DFT results

[r2SCAN+D3(BJ)] F1 Ga1 Se1 (Pnnm, orthorhombic), freestanding sheet, number of layers: 1: ionization potential = 7.89 eV
[WC] Se2 Te1, bismuth-on-tellurium substitution in a sheet, 1-in-12 replacement (remark: doubtful: the cells may differ in a second way, such as a distortion that only some of them made, so their differences needn't come from the stated change): ionization potential = 5.18 eV
[DFT (r2SCAN)] S1 Se2 Zn3(100) surface (I-4m2, tetragonal), thickness t = 5.9 Å: ionization potential = 5.97 eV
[DFT (PBEsol)] I1 Na1 O3(100) surface (Pnma, orthorhombic), thickness t = 6.4 Å: ionization potential = 7.02 eV
[HISS] Fe1 O6 Sr2 Ta1, thin film exposing the (010) face, roughly 11 angstroms thick (remark: not the ground state): ionization potential = 7.06 eV
[DFT (r2SCAN)] Cr1 Nb1 Te5(010) surface (P21/m, monoclinic), thickness t = 7.6 Å: ionization potential = 5.17 eV
[mBEEF] SrTeF6 (C2/m), (010) surface, 9.5 Å film: ionization potential = 6.73 eV
[DFT (PBEsol)] Cd2 Te3 Zn1(100) surface (C2, monoclinic), thickness t = 6.7 Å: ionization potential = 5.25 eV
[hybrid DFT (HSE06)] Al1 As1 Ga1 Sb1(11-20) surface (R3m, rhombohedral), thickness t = 6.3 Å: ionization potential = 5.38 eV
[DFT (r2SCAN)] CaTiF6 (C2/m), (100) surface, 8.2 Å film: ionization potential = 10.01 eV
[DFT (PBEsol)] Au1 Cs1 F6(11-20) surface (R-3, rhombohedral), thickness t = 4.0 Å: ionization potential = 8.51 eV
[HSEsol] Hf2 S5 Se1 Sn1, zirconium-on-hafnium substitution (next to 6 S) in a sheet, 1-in-6 replacement: ionization potential = 6.91 eV